Simulation summary

We ran r2SCAN on tetragonal Sc₂Co₅ZnB₂ (P4/mbm, no. 127) and found that its magnetisation is 0.032 T and its spin polarisation at Fermi level is -10 %.
We ran r2SCAN+rVV10 on trigonal Ca₉Bi₃N₂ (P3̄m1, no. 164) and found that its calculated band gap with spin-orbit coupling is 0.00 eV.